Computed values

compound & space group & theory & bulk modulus [GPa] \\
\hline
Fe4Pt2Pd5Ni5 & Cm & PET-OMat-S (machine-learned potential) & 142 \\
Zn3AlGa4 & R-3m & HSE06 & 62 \\
Nb6CuP2 & P-62m & MACE-MPA-0 (machine-learned potential) & 203 \\
TiMoC & I41md & PBEsol & 210 \\